formula, space group, system, functional, mean distance to the closest neighbouring atom [Å], slab thickness between the outermost nuclei [Å], separation of the closest pair of atoms [Å]
B2 CaCd, Pm-3m, "(110) surface, 13.3 Å film", PBEsol, 3.207, 10.79, 3.146